DFT results

formula	symmetry	theory	result
NaMoSeS	P-1	r2SCAN+rVV10	ρ 5.17 g/cm3; E$_{hull}$ (compound itself excluded from the hull) 23 meV per atom; atomization energy per atom 4.21 eV atom⁻¹
In$_{4}$Pt$_{2}$Zr$_{5}$	Cmmm	r²SCAN	volume 20.9 Å^3/atom